First-principles data

- monoclinic NiTiGeSi (Pm): rSCAN (remark: doubtful: it includes the strain energy of another functional's geometry) E_f -0.36 eV atom⁻¹
- MgHgSe2 (Pm), +0.5% biaxial strain in the (001) plane: PET-OMat-S+D3(BJ) (machine-learned potential) mean atomic volume 27.7 Å^3/atom
- orthorhombic SnPb₂SSe₂ (Immm): PBE (remark: doubtful: it includes the strain energy of another functional's geometry) E_f -0.49 eV atom⁻¹
- rhombohedral AlInS₃ (R3c), +2% (0001) biaxial strain, out-of-plane dimension fixed: SevenNet-0 (machine-learned potential) strain energy 9.317 meV per atom, mean in-plane stress σ∥ (positive = tensile) 3.628 GPa
- tetragonal GaInAg₂S₄ (I4̄), -2.4% [001] uniaxial strain: PBE+D3(BJ) strain energy 0.970 meV per atom, longitudinal stress in uniaxial tension (+) or compression (−) -0.568 GPa
- orthorhombic NaLaTi₂O₆ (sodium lanthanum titanate) (Amm2): PBE average electron effective mass 0.59 m_e
- rutile-type ZrO2 (P42/mnm): PBEsol density ρ 5.366 g/cm3, average nearest-neighbor distance ⟨dNN⟩ 2.097 Å, lattice parameter a 4.852 Å, lattice parameter c 3.240 Å, average distance from the Zr site to its 6 nearest neighbors 2.098 Å [experimental value: ZrO2 (α, P21/c): density = 5.68 g/cm³]
- FeCoNi2 (F-43m): EAM (force field) (remark: without LO-TO splitting) highest-frequency Γ mode without LO–TO splitting 276 cm^-1
- orthorhombic TaTiC₂ (Pmmn), +2.4% axial strain along [100] at fixed cross-section: r2SCAN (remark: without LO-TO splitting) highest-frequency Γ mode without LO–TO splitting 648 cm^-1
- α-tantalum: PBE density ρ 16.46 g/cm3, average nearest-neighbor distance ⟨dNN⟩ 2.873 Å, lattice parameter a 3.318 Å, average distance from the Ta site to its 8 nearest neighbors 2.873 Å [experimental value: density = 16.65 g/cm³ (bcc), a = 3.303 Å (cubic)]
- hexagonal ReHfS₂Se₂ (P6̄m2): MS2 average DOS within approximately ±0.2 eV of the Fermi level 0.394 states/eV per atom
- orthorhombic LiO₃Cl (Pnma): PBEsol bulk modulus 19 GPa
- trigonal Zn₃MgO₄ (P3m1), P = 9 GPa: PBEsol volume change -5.566 %
- hexagonal V₃Te₄ (P6₃/m): r2SCAN E_f -0.34 eV atom⁻¹
- orthorhombic RhRu₅ (Pmm2), +1.5% [100] uniaxial strain: LDA average DOS within approximately ±0.4 eV of the Fermi level 0.922 states/eV per atom
- hexagonal cadmium telluride, under biaxial strain of -3% in the (0001) plane: PBE out-of-plane strain ε⊥ for the (0001) orientation 2.257 %